TaRh [Pm-3m] / PBEsol / density of states within about 0.2 eV of the Fermi level 1.417 states/eV per atom / mean Fermi velocity 4.365 10⁵ m/s
VTiNbS<sub>6</sub> [Cm] / r²SCAN+D3(BJ) / density of states within about 0.2 eV of the Fermi level 0.192 states/eV per atom / spin polarisation near the Fermi level 59.87 % / largest spin moment on one atom 1.242 μB
MnIr<sub>2</sub>Sn [Fm-3m] / HSE06 / density of states within about 0.2 eV of the Fermi level 0.253 states/eV per atom / spin polarisation near the Fermi level 88.57 % / largest spin moment on one atom 4.146 μB
SrMoNO2 [P4/mmm] / r²SCAN+rVV10 / density of states within about 0.2 eV of the Fermi level 0.219 states/eV per atom
Nb<sub>3</sub>Ir<sub>3</sub>Ge<sub>2</sub>Si [P-62m] / PBEsol (remark: doubtful: the average over energy may be far from the value at the Fermi level itself, and can even change the other way) / density of states within about 0.2 eV of the Fermi level 0.924 states/eV per atom
IrNi<sub>6</sub> [R-3m] / GAM / density of states within about 0.2 eV of the Fermi level 1.663 states/eV per atom / spin polarisation near the Fermi level -74.46 % / largest spin moment on one atom 0.799 μB
CrCu<sub>2</sub>ZnN [P4/mmm], -4.5% biaxial strain in the (001) plane / LDA / density of states within about 0.2 eV of the Fermi level 0.515 states/eV per atom / spin polarisation near the Fermi level 33.89 % / largest spin moment on one atom 0.876 μB / magnetocrystalline anisotropy (positive for an easy axis) -0.005 meV/atom / magnetocrystalline anisotropy per volume (positive for an easy axis) -0.077 MJ/m³ / orbital moment of the most magnetic element -0.003 μB
PdGeSe<sub>4</sub> [P2/m], +1% biaxial strain in the (100) plane / r²SCAN+D3(BJ) / density of states within about 0.2 eV of the Fermi level 0.148 states/eV per atom / energy relative to the unstrained cell 2.218 meV/atom / mean in-plane stress, positive in tension 1.462 GPa
V2TiSi2C5 [P3m1], -0.5% biaxial strain in the (0001) plane / LDA (remark: doubtful: the average over energy may be far from the value at the Fermi level itself, and can even change the other way) / density of states within about 0.2 eV of the Fermi level 0.466 states/eV per atom
Hf<sub>2</sub>CrIr [P4/mmm] / PBEsol / density of states within about 0.2 eV of the Fermi level 0.775 states/eV per atom / mean Fermi velocity 3.180 10⁵ m/s / spin polarisation near the Fermi level -38.01 % / shear modulus (Hill average) 67.26 GPa / Young's modulus (Hill average) 179.8 GPa / elastic constant C11 229.7 GPa
TlGeTe<sub>3</sub> [P2<sub>1</sub>/m], at 1.5 GPa / OFR2 (remark: doubtful: the cells may differ in a second way, such as a distortion that only some of them made, so their differences needn't come from the stated change) / density of states within about 0.2 eV of the Fermi level 0.399 states/eV per atom
Ni<sub>3</sub>In<sub>4</sub>Sn [P4mm] / TPSS (remark: doubtful) / density of states within about 0.2 eV of the Fermi level 0.475 states/eV per atom
NiAgCu6 [P2/m], at 5 GPa / r²SCAN+rVV10 / density of states within about 0.2 eV of the Fermi level 0.337 states/eV per atom
PbSiGe<sub>2</sub> [Pmm2], +1.5% biaxial strain in the (001) plane, other dimensions held / rMS-RPBEl / density of states within about 0.2 eV of the Fermi level 0.091 states/eV per atom
Sn2Cd2SeTe3 [I4/mmm], on the lattice of Sn2Ge2SeTe3 / PBEsol / density of states within about 0.2 eV of the Fermi level 0.248 states/eV per atom
HfTa<sub>4</sub>N<sub>4</sub> [I4/m] / LDA / density of states within about 0.2 eV of the Fermi level 0.408 states/eV per atom